DFT results

- Co2 Si2 Zr1 [I4/mmm]: PBE (remark: doubtful: it includes the strain energy of another functional's geometry) energy of formation -0.79 eV/atom